| crystal | space group | theory | result | experimental value |
|---|---|---|---|---|
| ScW3B4 | Pmm2, #25 | r²SCAN | bulk elastic modulus 276 GPa | - |
| potassium metavanadate (KVO3) | Pbcm, #57 | r2SCAN+rVV10 | ρ_calc 3.02 g cm⁻³; energy above the lowest-energy combination of other phases -21 meV/atom; cohesive energy per atom 5.45 eV atom⁻¹ | density 2.848 g/cm³ (orthorhombic, calculated from measured cell, X-ray density) |
| Tm2Ti2O5Te2 | I4/mmm, #139 | a learned potential, on a structure that the potential relaxed and DFT didn't | V_MLIP (MLIP-relaxed geometry, not DFT-relaxed) 17.46 Å^3/atom; formation energy from a machine-learning potential on its own relaxed structure without DFT relaxation -2.872 eV atom⁻¹; MLIP energy above competing phases (MLIP-relaxed structure, no DFT relaxation) 80 meV/atom | - |
| Fe2CrO3F3 | R-3, #148 | r2SCAN+U | atomic volume 11.6 Å^3/atom | - |